Simulation summary

With r2SCAN+rVV10, we obtain for the band of the umbrella of GeH3 bonded to Si (one mode per cell) at the reacting site after the step Ge2H6(g) → GeH3* + GeH3* (at the two atoms of one dimer (bare Si and bare Sn)) on otherwise H-terminated Si(001)-2×1 (simulation cell of 2.4 nm²) (remark: the product may have lower forms) a harm. freq. of 782 cm⁻¹ and a harmonic vibrational frequency upon H-to-D isotopic substitution of 560 cm⁻¹.

With r2SCAN, we obtain for the point defect Be_Al in corundum (aluminum oxide) (charge +2, C3 symmetry, local vibrational mode: the only one, 2-fold degenerate) (remark: its lab check passed, but had no case like this; the ground state's spin is unsure; may lie within the host's longitudinal optical band) a harm. freq. of 914 cm⁻¹ and an ω_harm (reduced displacement set for functional comparison) of 916 cm⁻¹.

With PBEsol, we obtain for the band of the O-C stretch of CH bonded to two C and O (mixed with the C-C stretch of CH3 bonded to C; one mode per cell) at the reacting site after the step AlMe2(OiPr) → AlMe(OiPr)* + Me* on clean Mo(110) surface (simulation cell of 1.1 nm²) (remark: such values missed their lab check in r2SCAN+rVV10; the product may have lower forms) a harm. freq. of 809 cm⁻¹.

With PBEsol, we obtain for the band of the Si-O stretch of OH bonded to Si (one mode per cell) at the reacting site after the step O-H* + (O)2Hf(NEtMe)2* → (O)3Hf(NEtMe)* + HNEtMe (earlier: Hf(NEtMe)4 binds at O-H and loses NEtMe as HNEtMe, then the grafted group loses NEtMe as HNEtMe to another O-H) on amorphous SiO2 with 4.1 OH per nm² (1.5 nm² cell) (remark: such values missed their lab check in r2SCAN+rVV10; one small patch, and a learned potential made the glass; the product may have lower forms) a harm. freq. of 1016 cm⁻¹.

With PBEsol, we obtain for the band of the N-H stretch of weakly hydrogen-bonded NH bonded to two Si (one mode per cell) at the reacting site after the step O-H* + HfCl4 → O-HfCl3* + HCl on β-Si3N4(0001) with 6.0 OH and 6.0 NH per nm² (1.5 nm² cell) (remark: such values missed their lab check in r2SCAN+rVV10; the product may have lower forms) a harm. freq. of 3369 cm⁻¹.

Calculations on H_i-V_O in antiferrodistortive STO (charge +1, Cs but nearly C2v symmetry, local vibrational mode: the 2nd highest of 3, a bend or wag of H across its bonds to Ti and Ti) with PBEsol at r2SCAN's lattice (remark: the perfect host has unstable modes in r2SCAN; the H fills the vacancy; may lie within the host's longitudinal optical band) yield a harmonic vibrational frequency (70-site supercell, single k-point) of 810 cm⁻¹.

With HSE06 at r2SCAN's lattice, we obtain for N_O-Ga_Zr in monoclinic zirconium dioxide (P2_1/c, monoclinic) (charge +4, at a 3-fold site of O, C1 symmetry, local vibrational mode: the highest of 3, mainly a stretch of O-N) (remark: its lab check passed, but had no case like this; the structure may be metastable in r2SCAN) a harm. freq. of 1576 cm⁻¹.

Calculations on the band of the skeletal bend at CH bonded to two C and Ru (mixed with the Ru-C stretch of CH bonded to two C and Ru; the lower in wavenumber of 2 such; 2 modes per cell) at the reacting site before the step C5H5* + H* → CpH (earlier: CpH dissociates at a bond to H) on clean Ru(0001) surface (simulation cell of 1.0 nm²) with r2SCAN+rVV10 (remark: such values missed their lab check in r2SCAN+rVV10) yield a mean harmonic wavenumber weighted by IR intensity of 607 cm⁻¹.